Simulation summary

Calculations on Mo6Ni7 (space group R-3m, no. 166) (+2% axial strain in the [1-100] direction) with r2SCAN yield an average DOS within approximately ±0.4 eV of the Fermi level of 1.142 states/eV per atom, a strain energy per atom of 3.320 meV/atom and a uniaxial stress σ (positive in tension) of 4.592 GPa.

With r2SCAN, we obtain for G-phase Al12Mn (under an applied pressure of 10 GPa) an average DOS within approximately ±0.4 eV of the Fermi level of 0.233 states/eV per atom.

Calculations on Ti5TaRu6 (space group Cmmm) with vdW-DF2 yield an average DOS within approximately ±0.4 eV of the Fermi level of 0.570 states/eV per atom.

With HSE06+D3(BJ), we obtain for SSe5Sn5Te4 (space group P3m1, no. 156) (+1% equibiaxial strain in (0001)) an average DOS within approximately ±0.4 eV of the Fermi level of 0.132 states/eV per atom.

Calculations on HfN5Sc5 (space group C2/m, no. 12) with PBEsol yield an average DOS within approximately ±0.4 eV of the Fermi level of 0.280 states/eV per atom.

Calculations on Ag2Cr (space group I4/mmm, no. 139) with WC yield an average DOS within approximately ±0.4 eV of the Fermi level of 0.507 states/eV per atom and a largest local magnetic moment (spin contribution) of 3.457 μB.

Calculations on Mn2AuCuN (space group P4/mmm) with WC yield an average DOS within approximately ±0.4 eV of the Fermi level of 0.575 states/eV per atom, a largest local magnetic moment (spin contribution) of 2.936 μB, a MCA energy (positive for easy-axis anisotropy) of -0.024 meV/atom, a magnetocrystalline anisotropy constant K (K > 0 for an easy axis) of -0.323 MJ/m³ and an orbital moment of the most magnetic element of 0.001 μB.

With HSE06, we obtain for In3Pu (space group P4/mmm, no. 123) (+2.4% biaxial (001) strain at constant perpendicular cell length) (remark: not the ground state) an average DOS within approximately ±0.4 eV of the Fermi level of 0.428 states/eV per atom.

With BEEF-vdW, we obtain for MgRhRuZr (space group P4/nmm, no. 129) an average DOS within approximately ±0.4 eV of the Fermi level of 0.443 states/eV per atom.

With r2SCAN+SOC, we obtain for GePtSiTi2 (space group Cmmm, no. 65) (remark: doubtful: the average over energy may be far from the value at the Fermi level itself, and can even change the other way) an average DOS within approximately ±0.4 eV of the Fermi level of 0.599 states/eV per atom.

Calculations on Cu2GaFeO4 (space group P-6m2) (+2.25% shear strain between [1-100] and [0001]) with BEEF-vdW yield an average DOS within approximately ±0.4 eV of the Fermi level of 0.382 states/eV per atom, a spin polarisation near the Fermi level of -20.08 % and a largest local magnetic moment (spin contribution) of 3.856 μB.

With PBEsol, we obtain for Al6Se3S2 (space group R-3m) (on the lattice of In6Se3S2) an average DOS within approximately ±0.4 eV of the Fermi level of 0.193 states/eV per atom.

With rVV10, we obtain for BaBi4Br2O6 (space group I4/mmm, no. 139) an average DOS within approximately ±0.4 eV of the Fermi level of 0.213 states/eV per atom, a GH of 24.84 GPa, a polycrystalline Young's modulus (Hill) of 63.08 GPa, a C11 of 108.2 GPa, a C12 of 61.15 GPa and a C13 of 24.51 GPa.

With PBEsol, we obtain for CuPdSr4Zn2 (space group P-62m, no. 189) (remark: doubtful) an average DOS within approximately ±0.4 eV of the Fermi level of 0.716 states/eV per atom and an energy relative to the P-6m2 ordering of 0.802 meV/atom.

With PBEsol, we obtain for Ta11Mn (space group Cmmm) an average DOS within approximately ±0.4 eV of the Fermi level of 1.154 states/eV per atom.

With LDA, we obtain for Zr8Cu2AsP (space group P4/m) an average DOS within approximately ±0.4 eV of the Fermi level of 0.938 states/eV per atom.